rev-vdW-DF2 gives the reaction Ru(chd)(CO)3* → Ru(chd)(CO)2* + CO* on Ru(10-15) precovered with 5.9 O per nm² (1.69 nm² cell, chd: 1,3-cyclohexadiene) (remark: this method missed its lab check on clean surfaces' barriers; the layer rearranges into a higher form than its reference, and a lower one may exist; the search may have missed a lower arrangement of the layer) an energy of the transition state relative to the gas-phase reactant of -2.47 eV.

r2SCAN-D4/SMD//B3LYP-D4 predicts that the cleavage of the Si–N bond of the silicon nitride cluster model Si(OH)3-NH2 by H2SO4 in aqueous solution (extra explicit H2O: 3, etchant: 1 mol/L, preassociated, mechanism: associative) (remark: this method missed its lab check) has a Gibbs energy of the reactant complex relative to the separated reactants (25 °C) of -30.4 kJ/mol.

r2SCAN+rVV10 with HSE06 band edges + a hydrogenic model with r2SCAN's band mass predicts that Be substituting for Sb in rhombohedral Sb2Te3 (space group No. 166) (remark: an unsure finite-size correction; spin-orbit coupling matters here, and is left out; this method missed its lab check) has a transition level above valence band (0/-1) of 0.00 eV and a transition level below conduction band (0/-1) of 0.43 eV.

transition-state theory with Eckart tunneling on PBE0-D3(BJ)//ωB97X-D3(BJ) predicts that Rh(C2H4)2(acac) + SiH2Cl2 → RhH(SiHCl2)(C2H4)2(acac) (gas phase, oxidative addition) (acac: acetylacetonate) (remark: the same calculation in ωB97M-V missed its lab check on rates; may be far slower at low pressure) has a log10 of the rate constant in cm³ molecule⁻¹ s⁻¹ (100 °C, high-pressure limit) of -16.4, a log10 of the rate constant in cm³ molecule⁻¹ s⁻¹ (200 °C, high-pressure limit) of -16.2, a log10 of the rate constant in cm³ molecule⁻¹ s⁻¹ (300 °C, high-pressure limit) of -16.1 and a log10 of the rate constant in cm³ molecule⁻¹ s⁻¹ (400 °C, high-pressure limit) of -16.0.

PBEsol ΔSCF on r2SCAN+rVV10 geometries gives a C atom (bonded to 3 H and N; one of 4 alike) of intact adsorbed Zr(NEtMe)4 on bare Si(100), with buckled dimers (p(2×2)) (coverage 0.42 per nm²) (remark: its lab check passed, but had no case like this; partly dissociated, with a bond stretched by over 18%) a core-level C 1s binding energy (from the vacuum level of the adsorbate-free surface, calibrated to one measured line) of 290.83 eV.

PBEsol gives the perovskite compound KTaO3 ((111) film, +2% equibiaxial in-plane strain, Cm phase, pseudocubic axes labelled so that a ≤ b ≤ c) (remark: the same calculation in r2SCAN+rVV10 missed its lab check; functionals disagree on how polar it is; the cell is polar, so this may be a frozen ferroelectric's response; r2SCAN+rVV10 missed a lab check of how strain shifts anatase's soft mode; the soft mode is very sensitive to the pseudopotentials) a soft-mode frequency along a of 86 cm-1, a soft-mode frequency along b of 86 cm-1, a soft-mode frequency along c of 136 cm-1, a soft-mode share of the ionic permittivity along a of 0.63, a soft-mode share of the ionic permittivity along b of 0.63 and a soft-mode share of the ionic permittivity along c of 0.74.

RPBE ΔSCF on r2SCAN+rVV10 geometries gives a surface Al atom (bonded to 5 Al, and to C of the adsorbate; 0.4 Å above the adsorbate-free surface's top heavy atom) beside reacted Mo(CO)6 (split into C6MoO5 (on Al) and O (on Al)) on adsorbate-free Al(111) (coverage 0.91 × 10¹⁴ cm⁻²) (remark: its lab check passed, but had no case like this; other products may be lower) a core-level Al 2p3/2 binding energy (from the Fermi level, calibrated to one measured line) of 72.61 eV and a core-level Al 2p3/2 binding-energy shift (relative to the substrate's own line) of -0.04 eV.

LAK on r2SCAN geometries gives an O atom (bonded to 1 In and 3 Ga; 3.86 Å from the defect) at interstitial H (charge -1; as a hydroxyl; nearest metals Ga at 2.5 Å, Ga at 2.5 Å, Ga at 2.8 Å, In at 2.8 Å and In at 3.0 Å) in amorphous mixed oxide of indium, gallium and zinc in the atomic proportions 1:2:1 (remark: such values missed their lab check; a learned potential made the glass; it may ionize in a larger cell; metals trap two of the electrons, and in HSE06 such forms are almost never as stable as charge +1; includes a lasting rearrangement of the glass; the sign means little, as η is near 1) a quadrupole coupling C_Q of ¹⁷O of -1.31 MHz.

harmonic transition-state theory on RPBE//rev-vdW-DF2 gives the decomposition HCOOH* → HCO* + OH* at 1.6 (Cp) nm⁻² precoverage on Ir(211) (cell cross-section 1.82 nm^2) a log10 of the forward rate constant in s⁻¹ (200 °C) of 5.3, a log10 of the forward rate constant in s⁻¹ (300 °C) of 6.4, a log10 of the forward rate constant in s⁻¹ (400 °C) of 7.2 and a log10 of the backward rate constant in s⁻¹ (300 °C, per site at unit coverages) of -0.2.

HSE06 gives a Ge vacancy with added H near the interface of pseudomorphic Si0.5Ge0.5 on Si(001) (in the Si0.5Ge0.5, 3.5 Å away from interface 1) (remark: one site in one model; this method missed its lab check) an isotropic Si-29 hyperfine coupling of the atom with the most spin (charge state -2) of -423.4 MHz.

HSE06 ΔSCF on r2SCAN geometries gives Ni substituting for Mg in B1 MgO (charge +2, atom: O with 1 Ni at 1.93 Å and 5 Mg at 2.12 to 2.35 Å, 1.9 Å from the defect) (remark: such values missed their lab check) a core-level O 1s binding-energy shift (relative to the perfect crystal) of 1.27 eV.

HSE06 predicts that the Mg-Mg pair (Mg_Al–Mg_Al) in α-Al2O3 (charge +1, spin 3/2, about C1 symmetry, nucleus: O with 4 Al at 1.87 to 2.03 Å, 3.84 Å from the atom with the most spin) (remark: the ground state is unsure) has a net p spin on the atom (in its PAW sphere) of 0.071 electrons.

spin-polarized r2SCAN+rVV10 on geometries relaxed without spin predicts that a ferroelectric Pca2_1 Hf0.5Zr0.5O2(001) film sandwiched between O-terminated IrO2(100) electrodes under short-circuit conditions (8 cation planes thick, ordered alloy, rutile IrO2 strained to fit the film, abrupt single-domain model, polarization counted from cubic fluorite, with 1/2 O removed and 1/2 F added for each outermost cation at its top interface, polarized toward the top interface) (remark: the same calculation in HSE06 missed its lab check; an electrode reconstructed; the film became distorted at an interface) has an electron barrier (interface that the polarization points away from) of 3.65 eV, an electron barrier (interface that the polarization points toward) of 1.89 eV, a hole barrier (interface that the polarization points away from) of 0.95 eV and a hole barrier (interface that the polarization points toward) of 2.71 eV.

PBEsol ΔSCF on r2SCAN+rVV10 geometries predicts that an O atom (bonded to H and C; donating an H bond to O) of intact adsorbed acetic acid on hydroxylated m-HfO2(-111) surface with terminal OH, bridging OH and H2O coverages of 2.3, 2.3 and 2.3 nm⁻² (coverage 0.76 × 10¹⁴ cm⁻²) (remark: not checked against measurements; at best metastable, as a reacted form is lower) has a core-level O 1s binding-energy shift (relative to O bonded to H and C in gaseous AcOH) of -2.11 eV.

PBEsol at r2SCAN's lattice predicts that P on Al's site in wurtzite AlN (space group P63mc) (charge +2, C3v symmetry) has a mean distance from P to 4 N neighbours (for the defect's P) of 1.695 Å.

HSE06 on r2SCAN geometries gives Be on Al's site at the As core of the perfect 60° dislocation in AlAs (space group No. 216) (Burgers vector 1/2⟨110⟩, line along ⟨110⟩, glide plane (111), core structure: glide set, with a 5/7 ring and a single period, one defect per 16.1 Å of line) (remark: not checked against measurements; includes the potential of a charged line, which depends on the cell) a transition level above the bulk valence band (+1/-1, at the core) of 1.16 eV.

DD-r2SCAN gives the La-P pair (La_Zr–P_Si) in zircon-type ZrSiO4 (charge-state-specific ground-state geometry) (remark: not checked against measurements) a relaxation volume (charge +1, Fermi level at the valence band top) of 16.5 Å³ and a relaxation volume (charge +1, Fermi level at the conduction band bottom) of 20.8 Å³.

PBEsol at r2SCAN's lattice gives O substituting for As in zincblende GaAs (space group No. 216) (charge +1, C3v symmetry, local vibrational mode: the 2nd highest of 2) (remark: may lie within the host's longitudinal optical band) a harmonic wavenumber (64-site cell, one k-point) of 276 cm-1.

r2SCAN predicts that PtAl2 (space group Fm-3m) (fluorite-type structure, in tension along [211], other stresses relaxed) (remark: past the first instability in r2SCAN) has a transverse strain (perpendicular to the load and to [01-1], at 7.5% tensile strain) of -0.1 %, a transverse strain (perpendicular to the load and to [01-1], at 8.1% tensile strain) of 0.2 %, a transverse strain (perpendicular to the load and to [01-1], at 8.8% tensile strain) of 1.0 % and a transverse strain (perpendicular to the load and to [01-1], at 10% tensile strain) of 4.6 %.

optB86b-vdW on r2SCAN geometries predicts that dissolved Y in Hf (space group No. 194) (remark: the same calculation in r2SCAN missed its lab check on differences between solutes) has an equilibrium activation energy of diffusion by vacancies, from its most stable site of 3.13 eV.

binary-encounter-Bethe (BEB) theory on G0W0 levels//ωB97X-D3(BJ) predicts that gaseous CoCp(CO)(PH3) (name: carbonyl(cyclopentadienyl)(phosphine)cobalt) (remark: not checked against measurements) has a peak total electron-impact ionization cross section of 24.4 Å² and an electron energy at the peak of the ionization cross section of 80 eV.

r2SCAN with half a core hole predicts that the O atom (of those within 4 Å) whose 1s level changes most at an O vacancy (charge 0) in amorphous In-Ga oxide (In:Ga = 2:1) (remark: such values missed their lab check; a learned potential made the glass; some sites may ionize in a larger cell; some sites aren't minima in HSE06; some sites include a lasting rearrangement of the glass) has a shift of the onset of the O K-edge absorption (relative to the same atom without the defect, mean over 29 sites) of -0.30 eV, a shift of the onset of the O K-edge absorption (relative to the same atom without the defect, lowest of 29 sites) of -0.89 eV, a shift of the onset of the O K-edge absorption (relative to the same atom without the defect, highest of 29 sites) of 0.53 eV, a scatter (1σ) of the shift of the onset of the O K-edge absorption (over 29 sites) of 0.40 eV, a shift of the onset of the O K-edge absorption (relative to the same atom without the defect, mean over the 4 sites where it's bonded to 2 In and 1 Ga) of -0.58 eV and a shift of the onset of the O K-edge absorption (relative to the same atom without the defect, mean over the 6 sites where it's bonded to 2 In and 2 Ga) of -0.21 eV.

DD-PBE0 predicts that H interstitial in 1:1:1 (In:Ga:Mg) amorphous In-Ga-Mg oxide (sample #4 (154 atoms), Fermi level at the CBM, relative to ½H2) (remark: a learned potential made the glass; not checked against measurements) has a formation energy at the most stable site (charge +1) of -0.34 eV, a formation energy at the most stable site (charge -1, counting only the hydride at -1) of -0.14 eV and a formation energy at the most stable site (charge -1, as a hydroxyl beside two trapped electrons) of -0.75 eV.

RPBE//rev-vdW-DF2 gives Al(CH3)2Cl/NiAl(100) (Al-terminated) (remark: the same calculation in rev-vdW-DF2 missed its lab check on binding energies) a harmonic free energy of adsorption at 10 Pa (200 °C) of 0.29 eV, a harmonic free energy of adsorption at 10 Pa (300 °C) of 0.56 eV and a harmonic free energy of adsorption at 10 Pa (400 °C) of 0.83 eV.